Computed values

r²SCAN gives trigonal CaMgAlSiP (No. 156) a calculated VBM–CBM gap of 0.66 eV.
HSE06 gives monoclinic yttrium oxyorthogermanate (No. 15) a calculated VBM–CBM gap of 5.87 eV.
derived from HSE06 and from r2SCAN's bands fitted to HSE06's (with spin-orbit coupling) predicts that CdInGaSnO6 (R3) (temperature: 300, bands: hse06, carriers: electrons, doping: 19) has a calculated E_gap with SO coupling of 2.89 eV.
HSEsol predicts that orthorhombic TiV2O6 (No. 38) has a calculated direct band gap of 2.21 eV, a density of 4.66 g cm⁻³ and an energy above the convex hull of competing phases of 15 meV per atom.
r²SCAN predicts that a (112)-oriented orthorhombic MgPtGe surface (No. 62) has a surface energy of 0.99 J/m².
HSE06+D3 gives orthorhombic BaSnSeS2 (No. 62) a volume of 24.3 A^3/atom.
r²SCAN gives orthorhombic NaMgBrCl2 (No. 62) an incompressibility of 33 GPa.
r²SCAN predicts that Nowotny–Juza lithium zinc arsenide has a volume of 17.2 A^3/atom.
r²SCAN predicts that trigonal potassium indium double tungstate (No. 164) has an ion-clamped dielectric constant of 2.82, a wavenumber of the lowest optical phonon at the Γ point of 42 cm⁻¹ and a highest Γ-point phonon frequency including LO–TO splitting of 1018 cm⁻¹.
r²SCAN gives tetragonal Nb4RuGe3 (No. 140) a modulus of rigidity of 91 GPa and a modulus of elasticity in tension of 237 GPa.
r²SCAN gives monoclinic BeIn4Se7 (No. 5) a modulus of rigidity of 18 GPa and a modulus of elasticity in tension of 46 GPa.
r2SCAN+DMFT at 600 K with a fixed double counting gives orthorhombic Fe3Al2B2 (No. 65) a relative resistivity variation (assumed scattering rate 1/τ → 0.1/τ) of 44 % and an electronic thermal conductivity κ_e in the paramagnetic state at 600 K from DMFT of 12.5 W/(m K).
r2SCAN+rVV10 gives trigonal Sr2BiCoTi2O9 (No. 158) a density of 6.65 g cm⁻³, an energy above the convex hull of competing phases of 47 meV per atom and a crystal binding energy relative to isolated atoms of 5.89 eV/atom.
r2SCAN+rVV10 predicts that GaSbHBr (P3m1) has a net magnetic moment μ of 0.00 μB/atom.
r²SCAN gives trigonal Re3Ru2OsB9 (No. 156) a ΔE_f of -0.40 eV/atom.
r²SCAN predicts that rhombohedral CaZnGaAs2 (No. 166) has a volume of 21.9 A^3/atom.